formula; case; functional; remark; result
one Cl atom on free-standing pristine monolayer 1H-WSe2; where it lands; r2SCAN+rVV10; within the noise; "harmonic wavenumber of the guest with the sheet held still (2nd highest mode) 25 cm-1; harmonic wavenumber of the guest with the sheet held still (3rd highest mode, negative if imaginary) -28 cm-1"
one HF molecule on free-standing monolayer h-BN with a triangular 16-atom hole (ten B and six N) whose 12 rim atoms are replaced by O; TS for traversing the defect, its two faces distinct once relaxed, one named upper by convention; r2SCAN+rVV10; within the noise; "harmonic wavenumber of the guest with the sheet held still (5th highest mode) 23 cm-1; imaginary wavenumber along the path with the sheet held still 30 cm-1"